a single W adatom on one layer of pseudomorphic Zn on Cu(111); r2SCAN+rVV10 (remark: this method missed its lab check on metal adatoms; functionals disagree on its spin; the added element's arrangement is assumed; one such structure, met by chance); adsorption energy from the free atom, once it has entered or rearranged the surface -3.531 eV
single Ru adatom on a pseudomorphic Co monolayer on Ru(0001); PBEsol (remark: the same calculation in r2SCAN+rVV10 missed its lab check on metal adatoms; functionals disagree on its spin; the added element's arrangement is assumed; one such structure, met by chance); adsorption energy from the free atom, once it has entered or rearranged the surface -6.744 eV
individual Ir ad-atom on Ir(111) whose topmost layer has one in four atoms replaced by Ge; r2SCAN+rVV10 (remark: this method missed its lab check on metal adatoms; the added element's arrangement is assumed; one such structure, met by chance); adsorption energy from the free atom, once it has entered or rearranged the surface -7.870 eV
isolated Ru adatom on Mo(110) whose top layer contains Pb at a fraction of 1/4; r2SCAN+rVV10 (remark: this method missed its lab check on metal adatoms; the added element's arrangement is assumed; one such structure, met by chance); adsorption energy from the free atom, once it has entered or rearranged the surface -6.703 eV
single Rh adatom at a B-type step on Rh(111) with Ge in every other edge site; PBEsol (remark: the same calculation in r2SCAN+rVV10 missed its lab check on metal adatoms; the added element's arrangement is assumed; one such structure, met by chance); adsorption energy from the free atom, once it has entered or rearranged the surface -6.537 eV